{"formula": "the reaction N2H4* → NH2NH* + H* on Ru(0001)", "xc": "RPBE//rev-vdW-DF2", "remark": "not checked against measurements", "surface reaction energy ΔE, each adsorbate in its own cell [eV]": -0.61}
{"formula": "decomposition of Ti(CH3CH(CH3)O)3* to Ti(CH3CH(CH3)O)2* and CH3CH(CH3)O* on the aluminum-terminated (110) surface of Al3Ti", "xc": "RPBE//rev-vdW-DF2", "remark": "this method puts whole depositions too far uphill", "surface reaction energy ΔE, each adsorbate in its own cell [eV]": 0.39}
{"formula": "bare C54-TiSi2(001)", "case": "reaction MoCl5 → MoCl4* + Cl* at a full inhibitor layer of butylphosphonic acid (bound by BuPO3H2 → PC4H10O3* + H*; 3.8 per nm²), less one molecule per cell,, 1.57 nm² cell", "xc": "optB88-vdW//r2SCAN+rVV10", "remark": "not checked against measurements; other bonds change too; the slab has a lower form", "energy of the adsorbed products relative to the separated reactants [eV]": -3.33}
{"formula": "a-TiO2 (4.1 OH/nm²)", "case": "reaction Ru(EtCp)2 → Ru(EtCp)* + EtCp* (Ru(EtCp)2 = bis(ethylcyclopentadienyl)ruthenium), surface cell area 1.46 nm²", "xc": "r2SCAN+rVV10", "remark": "not checked against measurements; one patch of a glass that a learned potential made", "energy change from isolated reactants to adsorbed products, surface annealed [eV]": 0.53}
{"formula": "SiHF* → SiF* + H* on W(110)", "xc": "RPBE//rev-vdW-DF2", "remark": "not checked against measurements", "surface reaction energy ΔE, each adsorbate in its own cell [eV]": -0.46}
{"formula": "reaction EtCpH* → (EtCp)* + H* on Al/Co-terminated CoAl(110)", "case": "EtCpH: 1-ethylcyclopentadiene", "xc": "r2SCAN+rVV10//rev-vdW-DF2", "remark": "not checked against measurements; the slab's lower magnetic state isn't used", "surface reaction energy ΔE, each adsorbate in its own cell [eV]": -0.15}
{"formula": "surface reaction CH3C(O)CHCHCHC(ads) + O(ads) → CH2C(O)CHCHCHC(ads) + OH(ads) on Rh(211)", "xc": "r2SCAN+rVV10//rev-vdW-DF2", "remark": "not checked against measurements; the slab's lower magnetic state isn't used", "surface reaction energy ΔE, each adsorbate in its own cell [eV]": -0.24}
{"formula": "bare Cu(111) surface", "case": "reaction CoCp2 → Co(C5H5)* + C5H5* (CoCp2 = bis(cyclopentadienyl)cobalt) at a full inhibitor layer of acetylacetone (enol) (bound by Hacac → C5H7O2* + ½ H2; 2.7 per nm²), surface cell area 1.48 nm²", "xc": "optB88-vdW//r2SCAN+rVV10", "remark": "not checked against measurements; the inhibitors move aside, over an unknown barrier", "energy of the adsorbed products relative to the separated reactants [eV]": -0.36}
{"formula": "non-crystalline HfSiO4", "case": "reaction Hf-O + H2O → Hf-OH + H-O of one molecule with one Hf-O bond, single site chosen for a low-energy product: bond length 1.87 Å, Hf under attack with 6 O neighbors, departing O with 2 Hf neighbors and a bond angle of 149°", "xc": "rev-vdW-DF2 on r2SCAN+rVV10 geometries", "remark": "the same calculation in r2SCAN+rVV10 missed its lab check on reaction energies; a learned potential made the glass; other bonds change too; the search is unsure in glasses with a metal; the molecule splits at another bond first; the attacked bond doesn't fully break", "ΔEr with respect to the isolated gas molecule and the empty glass host (exothermic if < 0) [eV]": -1.53}
{"formula": "CH3NC(CH3)NC* → CH2NC(CH3)NC* + H* on Ir(111)", "xc": "optB88-vdW//rev-vdW-DF2", "remark": "not checked against measurements", "surface reaction energy ΔE, each adsorbate in its own cell [eV]": -0.32}
{"formula": "the reaction CH3NCH2CH2N* → CH2NCH2CH2N* + H* on Al/Ni-terminated NiAl(110)", "xc": "RPBE//rev-vdW-DF2", "remark": "not checked against measurements", "surface reaction energy ΔE, each adsorbate in its own cell [eV]": 0.44}
{"formula": "CH3C(CH)O* → CH3CCH* + O* on Mo(110)", "xc": "RPBE//rev-vdW-DF2", "remark": "not checked against measurements", "surface reaction energy ΔE, each adsorbate in its own cell [eV]": -2.24}
{"formula": "the reaction Ti(Cp)* → Ti* + (Cp)* on N/Ti-terminated TiN(100)", "xc": "RPBE//rev-vdW-DF2", "remark": "this method puts whole depositions too far uphill", "surface reaction energy ΔE, each adsorbate in its own cell [eV]": 2.39}
{"formula": "Co(0001) with 1.2 I per nm² on its terrace", "case": "etch step *CoI + *I → CoI2(g) (the Co is an adatom, and takes I from the terrace), 0.84 nm² cell", "xc": "RPBE//r2SCAN+rVV10", "remark": "not checked against measurements", "reaction energy to the adsorbed products, before desorption [eV]": 0.02, "reaction energy, final state the adsorbed product in its most stable form found [eV]": -0.12}
{"formula": "monoclinic HfO2(001) after amination to coverages of 3.8 nm⁻² bridging NH2 and 3.8 nm⁻² bridging OH", "case": "reaction NH2* + aniline → NHPh* + NH3, surface cell area 1.06 nm²", "xc": "ωB97M-V//r2SCAN+rVV10", "remark": "not checked against measurements; the slab has a lower form", "energy of the adsorbed products relative to the separated reactants [eV]": -0.21, "ΔE_rxn (separated reactants → separated products) [eV]": 0.06, "desorption energy E_des of the gas-phase product [eV]": 0.27}
{"formula": "bare Si0.5Ge0.5(100), with buckled dimers (p(2×2))", "case": "etch step (*Ge)2(*SiBr)GeBr → (*Ge)2GeBr2 + *Si (Br moving from its neighbour; once the site has reacted with 1 Br2), 1.22 nm² cell", "xc": "HSE06-D3(BJ)//r2SCAN+rVV10", "remark": "not checked against measurements; one random arrangement of the alloy; other bonds change too; the product isn't quite the equation's", "reaction energy [eV]": 0.35}